* C14H18Cl2N2Pd [No. 2]: r²SCAN+rVV10 mean Bader atomic volume of nitrogen 11.5 Å³, mean Bader atomic volume of hydrogen 6.2 Å³, mean Bader atomic volume of palladium 18.2 Å³, mean Bader atomic volume of carbon 10.0 Å³, mean Bader atomic volume of chlorine 32.6 Å³
* Sr2PdIn3 [No. 194]: r2SCAN mean Bader atomic volume of strontium 20.7 Å³, mean Bader atomic volume of palladium 27.4 Å³, mean Bader atomic volume of indium 29.3 Å³
* Ca3AlO [No. 221]: r2SCAN elastic tensor component C11 77.1 GPa, elastic tensor component C12 43.9 GPa, elastic tensor component C44 50.1 GPa
* Fr2VOF4·H2O [No. 15]: r²SCAN+U me* (18° from [001]) 4.4 mₑ, electron mass in a direction 18° away from the perpendicular to the b–c plane 7.0 mₑ
* SrCaHfSnO6 [No. 216]: r2SCAN density ρ 6.42 g/cm3
* Na2CaUO4 [P2/m]: r²SCAN+U b-axis hole effective mass 2.9 mₑ, hole effective mass along c 26 mₑ
* SnSeS [P63mc]: r²SCAN+rVV10 hydrostatic pressure coefficient of the energy gap -66.2 meV/GPa, computed dE_g/d ln V 1.68 eV, computed rate of change of the minimum vertical gap with the natural logarithm of volume 1.89 eV, bulk modulus 25.3 GPa
* LaPS4 [No. 14]: r²SCAN+rVV10 shifted to the HSE06 gap n(589 nm) nearly ⊥ bc 2.28, b-axis refractive index at 589 nm 2.36, refractive index at 589 nm at 6° to the c axis 2.42
* C6H24Ba2N2NiO24 [No. 2]: r²SCAN+U+rVV10 in-plane electron effective mass 30 mₑ, density of states effective mass for electrons 13 mₑ, effective conduction band density of states (300 K) 1.2e+21 per cm³, separation between the lowest conduction band and the next one of the same spin 0.10 eV, absolute energy difference between the majority- and minority-spin conduction band edges 0.00 eV, hole effective mass 15 mₑ
* Pb(NH3)2F2 [C2/m]: r²SCAN+rVV10 me* (2° from [001]) 0.55 mₑ, electron effective mass along b 0.64 mₑ, electron mass in a direction 2° away from the perpendicular to the b–c plane 1.2 mₑ
* Ba5Sn2 [No. 72]: r2SCAN largest sphere-integrated spin magnetisation 0.24 Bohr magnetons
* C18H10FeN6Ni [No. 58]: r²SCAN+rVV10 electron effective mass along b 1.3 mₑ, electron m* (∥ c) 3.2 mₑ, electron mass parallel to the a-axis 4.2 mₑ
* Mg8Ir2In [No. 8]: r2SCAN L* (CIELAB colour) 82, a* 2, b* coordinate in CIELAB colour space -3, CIELAB chroma C* 3
* Y4BiS2 [Cmcm]: r²SCAN+rVV10 (remark: metallic, and in good metals electrons carry most of the heat) Pugh ratio (K/G) 1.99, longitudinal wave speed cL 4.75 km s⁻¹, transverse speed of sound 2.60 km s⁻¹, Debye-averaged speed of sound 2.90 km s⁻¹, T_Debye 295 K, minimal lattice thermal conductivity (k_min) 0.65 W m⁻¹ K⁻¹
* Ti2RuPt5 [No. 55]: r2SCAN D(EF) 0.56 per eV per atom
* Ca3AgSn [No. 63]: r2SCAN Ca-3d N(EF) per eV per Ca atom 0.32, Ag-4d N(EF) per eV per Ag atom 0.022, Sn-5s N(EF) per eV per Sn atom 0.014, Sn-5p N(EF) per eV per Sn atom 0.32